Computed values

Formula  Case  Method  Remark  Result
*CH₃C(O)CCHC(CCH)CH(CH)CH₂ + *O → *CH₃C(O)CCHC(CCH)CH(C)CH₂ + *OH on Ru(10-15)  -  r2SCAN+rVV10//rev-vdW-DF2  the same calculation in rev-vdW-DF2 missed its lab check  activation energy relative to the separately adsorbed reactants 1.58 eV
wurtzite gallium(III) nitride  Hᵢ-F_{N} associate, charge state +1, C1 symmetry  PBEsol at r2SCAN's lattice  -  ⟨d(H–Ga)⟩ (defect H, 2 neighbors, 72-site cell, 1 k-point) 1.679 Å; ⟨d(F–Ga)⟩ (defect F, 2 neighbors, 72-site cell, 1 k-point) 1.950 Å
COS on amorphous SiO₂ with 4.1 OH/nm²  molecular adsorbate, areal density 0.69 nm⁻²  r2SCAN+rVV10  one small patch, and a learned potential made the glass; the surface is metastable, as it has a lower form  shortest H···O hydrogen-bond distance (surface O-H donor) 1.90 Å; largest Δd(S-C) on adsorption -0.011 Å; largest Δd(C-O) on adsorption 0.010 Å
SiH₃(NiPr₂) adsorbed on Cl-terminated Ge(100)-(2×1) with one Cl per dimer atom  coverage 0.78 per nm², reacted: split into SiC6H16NCl (with Cl from the surface, unbound) and H (on Ge), 1 Si-H bond opened  rev-vdW-DF2//r2SCAN+rVV10  not checked against measurements; other products may be lower  reactive adsorption energy E_ads vs. gas-phase adsorbate (more negative = stronger binding) -0.92 eV
β-molybdenum disilicide  point defect Ruᵢ  DD-RSH-CAM  -  nearest-neighbour Ru–Si distance, charge state -2 2.11 Å
InGaZnO₄ (amorphous, bare surface)  Si atom (bonded to 3 H and N; Si-N 1.78 Å) of intact adsorbed trisilylamine, surface coverage 0.86 nm⁻²  PBEsol ΔSCF on r2SCAN+rVV10 geometries  not checked against measurements; one small patch, and a learned potential made the glass; at best metastable, as a reacted form is lower  Si 2p3/2 CLS (reference: Si bonded to 3 H and N in SiH₃(NSi₂H₆) gas) -0.62 eV
an isolated pair of neutral Na and I atoms  lowest electronic state found, head-on collision, by centre-of-mass energy  scalar-relativistic r2SCAN  not checked against measurements  minimum approach distance at an energy of 1 eV 1.911 Å; minimum approach distance at an energy of 3 eV 1.809 Å; minimum approach distance at an energy of 10 eV 1.588 Å; minimum approach distance at an energy of 30 eV 1.299 Å; minimum approach distance at an energy of 100 eV 1.001 Å; minimum approach distance at an energy of 300 eV 0.766 Å
polar o-phase (Pca21) Hf₀.₅Zr₀.₅O₂ (100) film with 6 layers of metal ions and vacuum on both sides  polar axis c, Hf and Zr in alternate planes, with 1 × (3 O replaced by 2 N) on each face per 26 Å² cell  r2SCAN+rVV10  not checked against measurements  mean bond length in cation plane 1 from the P+ surface 2.064 Å; mean bond length in cation plane 2 from the P+ surface 2.125 Å; mean bond length in cation plane 3 from the P+ surface 2.139 Å; mean bond length in cation plane 4 from the P+ surface 2.138 Å; mean bond length in cation plane 5 from the P+ surface 2.129 Å; mean bond length in cation plane 6 from the P+ surface 2.076 Å
an isolated pair of neutral Ti and Cr atoms  lowest electronic state found, relative to the separate atoms  scalar-relativistic Hartree-Fock  not checked against measurements  V(r = 0.2 Å) 9949.1 eV; V(r = 0.25 Å) 6181.8 eV; V(r = 0.3 Å) 3980.7 eV; V(r = 0.35 Å) 2661.5 eV; V(r = 0.4 Å) 1855.2 eV; V(r = 0.45 Å) 1345.4 eV
polar orthorhombic HfO₂ (space group 29) with cation-site Ca at 6.25% and compensating O vacancies on 3.12% of the O sublattice  single-domain (111) epitaxial film at -2% in-plane biaxial strain, single Hf₃₀Ca₂O₆₂ SQS, 1 ∥ long axis, 3 ∥ polarization defined relative to the fluorite phase  DFT (LDA)  not checked against measurements  d33,f (clamped film, out-of-plane) -3.17 pm/V
gas-phase ZnFCl fragmenting into ZnF and atomic chlorine  -  PBE0-D3(BJ)//ωB97X-D3(BJ)  not checked against measurements  BDE at 0 K 4.31 eV
diamond cubic silicon  V_{Si}-Al_{Si} associate, charge -2, spin 1/2, about C2h symmetry, nucleus: Si with 3 Si at 2.35 to 2.41 Å and 1 Al at 2.74 Å, with the most spin, mean of 4 alike  DD-PBE0 on HSE06 geometries  the isotropic part lacks core polarization  ²⁹Si isotropic hyperfine coupling constant -134 MHz; anisotropic ²⁹Si hyperfine constant b (A∥ = a + 2b) -14.1 MHz